{"compound": "the reaction CH3CHCHCH2* → CH2CHCHCH2* + H* on Rh(100)", "method": "r2SCAN+rVV10//rev-vdW-DF2", "remark": "the same calculation in rev-vdW-DF2 missed its lab check", "activation barrier from the adsorbed reactant [eV]": 0.25}